Calculated properties

orthorhombic Hf3Nb2WN6 (space group No. 65), at 10 gigapascals; PET-MAD-S 1.6 (machine-learned potential); mean atomic volume: 11 Å^3/atom
Cu3HgC (space group Pm-3m), -2.4% biaxial strain in the (001) plane; DFT (r2SCAN); N(E) within ~0.2 eV of E_F: 0.278 states/eV per atom
AuP, sheet; HSEsol; theoretical band gap: 0.0 eV
GaBNP (space group P-6m2), -1.2% biaxial strain in the (0001) plane; PBE+D4; theoretical band gap: 0.2 eV